Simulation summary

According to LDA on rescaled PBEsol geometries, the open step along [11-2] on the Ti-ended (111) surface of TiN in Fm-3m (unreconstructed, one layer high, from the vicinal (375) surface with terraces 7.4 Å wide, lowest-energy edge termination in PBEsol at midway chemical potentials, whose least coordinated atom is Ti with 3 neighbours, with 1 more N atom per period than the crystal and its terraces would have) (remark: such dipoles came out smaller than the few measured ones) has a step dipole moment per period (positive if it lowers the work function) of 0.805 D.

At the r2SCAN+rVV10 on rescaled PBEsol geometries level, the [010] step on the (100) surface of platinum (Pt) in Fm-3m (non-reconstructed (701) vicinal slab, 1 ML step height, 13.7 Å terrace width) (remark: rough, as it depends on the slab's thickness; such dipoles came out smaller than the few measured ones) shows a step dipole moment per period (positive if it lowers the work function) of 0.201 D.

At the PBEsol level, the type A step (close-packed edge, {100}-type riser) between (111) terraces of nickel (Ni) in Fm-3m (non-reconstructed (557) vicinal slab, 1 ML step height, 12.0 Å terrace width) (remark: such dipoles came out smaller than the few measured ones) shows a step dipole moment per period (positive if it lowers the work function) of 0.135 D.